orthorhombic NiSi in Pmmn, (100) in-plane biaxial strain of -1.2% | RPBE | DOS near EF (about ±0.2 eV): 0.274 states/eV per atom | ⟨vF⟩: 5.699 10⁵ m/s
cubic Mo2Co in Fm-3m, external pressure of 6 GPa | PBEsol | DOS near EF (about ±0.2 eV): 1.200 states/eV per atom | ⟨vF⟩: 3.542 10⁵ m/s
tetragonal SrCaMoO4 in I4mm, at the lattice parameters of SrCaRuO4 | PBE | DOS near EF (about ±0.2 eV): 0.328 states/eV per atom
cubic WTaFe2 in Fm-3m | r2SCAN | DOS near EF (about ±0.2 eV): 0.796 states/eV per atom | ⟨vF⟩: 2.785 10⁵ m/s | spin polarization P close to the Fermi level: 54.57 % | arithmetic mean of the Voigt and Reuss shear moduli: 75.19 GPa | VRH Young's modulus: 203.3 GPa | C11: 311.1 GPa